Computed values

rhombohedral Cd2Ni3Si (space group R-3m, no. 166) by rVV10+SOC -> density of states within about 0.2 eV of the Fermi level 0.407 states/eV per atom
orthorhombic LuWN3 (space group Ama2, no. 40) by DFT (PBEsol) -> static dielectric constant 21.4
Cu2InGaS4 (space group I-4), +0.75% uniaxial strain along [110] by DFT-LDA -> volume 19.1 Å³/atom
tetragonal Na2CdSnS4 (space group I-4, no. 82), under +2.25% shear between [110] and [001] by HSE06 hybrid DFT -> calculated band gap 3.00 eV
tetragonal Al4P3As (space group P-4m2, no. 115), -1% biaxial strain parallel to (001) by r2SCAN meta-GGA -> calculated band gap 1.63 eV
monoclinic Sn2Ge2SSe3 (space group Pm, no. 6), +1% biaxial strain parallel to (001) by r2SCAN+rVV10 -> energy relative to the unstrained cell 1.240 meV/atom, mean in-plane stress, positive in tension 0.793 GPa
In3Ga4SbAs6 (space group Cm) by r2SCAN meta-GGA -> density 5.465 g/cm³, mean distance to the nearest neighbour 2.514 Å, lattice constant a 18.33 Å, lattice constant b 4.177 Å, lattice constant c 10.22 Å, β of the conventional cell 111.9 °
Cs2TlVSe4 (space group I-42m) by MACE-MPA-0 (machine-learned potential) (remark: without LO-TO splitting) -> highest zone-center phonon 350 cm-1
half-Heusler HfCoBi by RPA@r2SCAN -> formation energy -0.38 eV/atom
CoIn2 (space group P4/mmm) by PBEsol+DMFT -> calculated band gap 0.00 eV
trigonal Co2Ga3 (space group P-3m1, no. 164) by HISS -> volume 13.0 Å³/atom
SrYSi4 (space group I-4m2), on the lattice of SrYAl4 by r2SCAN meta-GGA (remark: without LO-TO splitting) -> highest zone-center phonon 390 cm-1
orthorhombic CdHg2ZnTe2S2 (space group Amm2, no. 38) by mBJ -> calculated band gap 0.75 eV
rhombohedral BiCrF6 (space group R-3, no. 148) by PET-OMat-S (machine-learned potential) (remark: doubtful: it relaxed to a cell whose proportions differ from the given one's by over 8%) -> lowest optical phonon at the zone centre (negative if imaginary) 84.30 cm⁻¹
trigonal GeRu2O6 (space group P-31m, no. 162) by HSE06 hybrid DFT -> density of states within about 0.2 eV of the Fermi level 0.196 states/eV per atom, spin polarisation near the Fermi level -100 %, largest spin moment on one atom 1.319 μB
CrSnO2 (space group P63/mmc), +1.5% biaxial strain in the (11-20) plane, other dimensions held by r2SCAN meta-GGA -> magnetic moment 0.75 μB/atom